Computed values

When the point defect $\mathrm{Li_{Hf}}$ in polar orthorhombic hafnia (space group No. 29) is calculated with HSE06, the distance from the Li atom to its nearest neighbour, O (charge +1) is 1.92 Å, the displacement of the Li atom from the lattice site (charge +1) is 0.53 Å, the distance from the Li atom to its nearest neighbour, O (charge 0) is 1.84 Å, the displacement of the Li atom from the lattice site (charge 0) is 0.54 Å, the distance from the Li atom to its nearest neighbour, O (charge -1) is 1.92 Å and the displacement of the Li atom from the lattice site (charge -1) is 0.34 Å.
We ran LC-ωPBE-D3(BJ)/SMD//B3LYP-D4 on the aqueous transformation of the reactants HCl and Al(OH)₂(NHAl(OH)₂(H₂O))(H₂O) into the products Al(OH)₂(NH₂)(H₂O) and AlCl(OH)₂(H₂O) (undissociated molecules at 1 mol/L in pure water, no explicit solvent) (remark: checked against only a few measurements) and found that its Gibbs energy of reaction at 25 °C is -69.3 kJ/mol.
When NH3 adsorbed on α-cristobalite SiO2(101) with 4.9 NH2 per nm² (coverage 0.61 per nm², intact) is calculated with HSE06-D3//r²SCAN+rVV10 (remark: not checked against measurements; the surface is metastable, as it has a lower form), the adsorption energy (negative if bound) is -0.41 eV.
When the gas-phase dissociative ionization e⁻ + V(O)Me → VO⁺ + CH3 + 2 e⁻ is calculated with CCSD(T)//ωB97X-D3(BJ) (remark: not checked against measurements; some of this molecule's thresholds have a large triples correction), the thermochemical threshold energy at 0 K is 9.65 eV.
We ran r²SCAN on an In atom (bonded to 5 O at 2.04 to 2.33 Å) in non-crystalline InGaZnO$_4$ (pristine, quenched model 6) (remark: such values missed their lab check, which had only other elements; a learned potential made the glass) and found that its quadrupole coupling C_Q of ¹¹⁵In is 294 MHz and its field-gradient asymmetry η is 0.84.
We ran optB88-vdW//r²SCAN+rVV10 on a full inhibitor layer of (dimethylamino)trimethylsilane (bound by SiMe3(NMe2) → SiC5H14N* + ½ H2) on clean Ru(0001) surface (1.57 nm² periodic slab, molecular surface concentration 1.9 nm⁻²) (remark: r2SCAN+rVV10 missed its lab check on layers' densities and losses) and found that its mean reaction energy per molecule is -1.13 eV and its reaction energy of putting back the most weakly held molecule is -1.02 eV.
We ran LAK on r²SCAN geometries on an In atom (bonded to 5 O; 2.62 Å from the defect) at interstitial H (charge -1; as a hydroxyl; nearest metals In at 2.6 Å, In at 2.7 Å, Ga at 2.8 Å, In at 2.8 Å and In at 3.0 Å) in amorphous In-Ga oxide (In:Ga = 1:1) (remark: such values missed their lab check, which had only other elements; a learned potential made the glass; the structure isn't a minimum in HSE06; metals trap two of the electrons, and in HSE06 such forms are almost never as stable as charge +1; includes a lasting rearrangement of the glass; the sign means little, as η is near 1) and found that its quadrupole coupling C_Q of ¹¹⁵In is 293 MHz.
When AlMe3 adsorbed on fluorinated anatase TiO2(101), with 5.2 terminal F and 5.2 bridging F per nm² (molecular adsorption, coverage 0.86 nm⁻²) is calculated with r²SCAN+rVV10 (remark: not checked against measurements; the gap nearly closes, so it's sensitive to the cell and method; counts from the monomer, though the vapour can be largely dimers; at best metastable, as a reacted form is lower in r2SCAN+rVV10), the adsorption energy (negative if bound) is -0.86 eV.
We ran r²SCAN on an O atom (bonded to 3 Ga; 2.85 Å from the defect) at interstitial H (charge +1; as a hydroxyl; nearest metals Ga at 2.4 Å, Ga at 2.5 Å, Ga at 3.0 Å, Ga at 3.3 Å and Ga at 3.4 Å) in amorphous Ga2O3 (remark: not checked against measurements; a learned potential made the glass; without the cell's charged background, about 0.2 eV higher per unit of positive charge; with the core hole its sign may differ) and found that its initial-state O 1s binding-energy shift (relative to its element's mean in the defect-free film) is 0.05 eV and its initial-state O 1s binding-energy shift (relative to the same atom without the defect) is 0.07 eV.
When the aqueous cleavage of the Sc-O bond of Sc(OH)2(H2O)-OSc(OH)2(H2O) (a cluster model of Sc2O3) by HF (3 further explicit waters, etchant at 1 mol/L, a path on which the metal first binds the new group) is calculated with LC-ωPBE-D3(BJ)/SMD//B3LYP-D4 (remark: this method missed its lab check; includes the metal's uptake of water; the metal may hold too few waters; forms with a further bridge, which can be much lower, were left out), the Gibbs energy of the reactant complex relative to the separated reactants (25 °C) is -67.6 kJ/mol, the Gibbs energy of the first transition state relative to the separated reactants (Sc-F forms, 25 °C) is -36.8 kJ/mol, the Gibbs energy of the first intermediate relative to the separated reactants (with the bond whole and a new group other than water on the metal, 25 °C) is -111.0 kJ/mol, the Gibbs energy of the second transition state relative to the separated reactants (2 H transfers, 25 °C) is -71.5 kJ/mol, the Gibbs energy of the second intermediate relative to the separated reactants (with the bond whole and a new group other than water on the metal, 25 °C) is -72.1 kJ/mol and the Gibbs energy of the third transition state relative to the separated reactants (Sc-O breaks, 25 °C) is -58.2 kJ/mol.
When the gas-phase reaction Sc(acac)3 → Sc(acac)2 + acac (acac: acetylacetonate) is calculated with RPBE//PBE0-D3(BJ) (remark: not checked against measurements), the reaction enthalpy at 298 K is 347.9 kJ/mol.
When the gas-phase reaction Ru(C4H6)(CO)3 → Ru(CO)3 + butadiene (C4H6: butadiene) is calculated with ωB97M-V//PBE0-D3(BJ) (remark: not checked against measurements), the bond dissociation enthalpy at 298 K is 273.9 kJ/mol, the Gibbs energy of reaction at 298 K and 1 bar is 213 kJ/mol, the Gibbs energy of reaction at 500 K and 1 bar is 171 kJ/mol and the Gibbs energy of reaction at 700 K and 1 bar is 129 kJ/mol.